Simulation summary

| Formula | Space group | Case | Method | Remark | Result | experimental value |
|---|---|---|---|---|---|---|
| tetragonal Ba₂V₂Se₂OF₂ | I4/mmm, no. 139 | under uniaxial strain of +0.75% in the [100] direction | r2SCAN | not the ground state | lattice constant c 18.93 Å; density 5.585 g/cm³; mean distance to the nearest neighbour 2.496 Å; shortest distance from F to its first shell of neighbours 2.635 Å; longest distance from F to its first shell of neighbours 3.040 Å; mean transverse strain -0.252 % | - |
| tetragonal InAlP₂ | P4̄m2, no. 115 | biaxially strained by +3% in the (100) plane | r2SCAN | - | lattice constant c 11.74 Å; density 3.526 g/cm³; mean distance to the nearest neighbour 2.469 Å; shortest distance from In to its first shell of neighbours 2.552 Å; longest distance from In to its first shell of neighbours 2.588 Å; strain normal to the (100) plane -1.710 % | - |
| Ti2GeSSe5 | P3m1 | - | r²SCAN+rVV10 | doubtful: two programs disagree under rVV10 | lattice constant c 18.19 Å | - |
| tetragonal Zn₂GeTe₄ | I4̄2m, no. 121 | under uniaxial strain of -0.75% in the [100] direction | HSE06 | - | lattice constant c 11.60 Å; density 5.422 g/cm³; mean distance to the nearest neighbour 2.618 Å; shortest distance from Zn to its first shell of neighbours 2.662 Å; longest distance from Zn to its first shell of neighbours 2.663 Å; mean transverse strain 0.208 % | - |
| tetragonal NbCoGa₂ | P4/mmm, no. 123 | under uniaxial strain of -1% in the [100] direction | r2SCAN | - | lattice constant c 6.699 Å; density 8.693 g/cm³; mean distance to the nearest neighbour 2.556 Å; shortest distance from Nb to its first shell of neighbours 2.829 Å; longest distance from Nb to its first shell of neighbours 2.900 Å; mean transverse strain 0.324 % | - |
| rhombohedral BaLaNO | R3m, no. 160 | biaxially strained by +1% in the (101̄0) plane | HSE06 | - | lattice constant c 19.22 Å; density 6.358 g/cm³; mean distance to the nearest neighbour 2.564 Å; shortest distance from O to its first shell of neighbours 2.617 Å; longest distance from O to its first shell of neighbours 2.791 Å; strain normal to the (10-10) plane -0.913 % | - |
| trigonal Ga₄N₃As | P3m1, no. 156 | biaxially strained by +3% in the (101̄0) plane | r2SCAN | - | lattice constant c 11.62 Å; density 5.733 g/cm³; mean distance to the nearest neighbour 2.032 Å; shortest distance from Ga to its first shell of neighbours 1.969 Å; longest distance from Ga to its first shell of neighbours 2.058 Å; strain normal to the (10-10) plane -1.985 % | - |
| Bi2Te3-type In₂Te₃ | - | under uniaxial strain of +1.5% in the [112̄0] direction | r²SCAN+D3(BJ) | - | lattice constant c 29.23 Å; density 6.554 g/cm³; mean distance to the nearest neighbour 2.924 Å; shortest distance from Te to its first shell of neighbours 2.874 Å; longest distance from Te to its first shell of neighbours 3.166 Å; mean transverse strain -0.532 % | In2Te3 (tetradymite type, R-3m): a = 4.27, c = 29.65 Å (high-pressure phase); unstrained In2Te3 (F-43m): density = 5.8 g/cm³ |
| delta′-Ti₂N | I4₁/amd, no. 141 | biaxially strained by -2% in the (100) plane | r2SCAN | - | lattice constant c 8.676 Å; density 4.965 g/cm³; mean distance to the nearest neighbour 2.027 Å; shortest distance from N to its first shell of neighbours 2.026 Å; longest distance from N to its first shell of neighbours 2.096 Å; strain normal to the (100) plane 1.300 % | unstrained Ti2N (P42/mnm): density = 4.91 g/cm³ (X-ray density); unstrained Ti2N (delta', ThSi2 type, I41/amd): a = 4.198, c = 8.591 Å (298 K, composition about 38 at.% N) |
| Rh3Sn | I4/mmm | -3% biaxial strain in the (100) plane | r2SCAN | - | lattice constant c 7.365 Å; density 12.07 g/cm³; mean distance to the nearest neighbour 2.667 Å; shortest distance from Sn to its first shell of neighbours 2.662 Å; longest distance from Sn to its first shell of neighbours 2.828 Å; strain normal to the (100) plane 3.439 % | - |
| BeCu2Cl4 | I-42m | at 4 GPa | HSE06 | doubtful: two programs disagree under PBEsol | lattice constant c 9.734 Å | - |
| tetragonal Cu₂InGaS₄ | I4̄, no. 82 | under uniaxial strain of -1.5% in the [110] direction | HSE06 | - | lattice constant c 10.97 Å; density 4.542 g/cm³; mean distance to the nearest neighbour 2.325 Å; shortest distance from In to its first shell of neighbours 2.466 Å; longest distance from In to its first shell of neighbours 2.469 Å; mean transverse strain 0.443 % | - |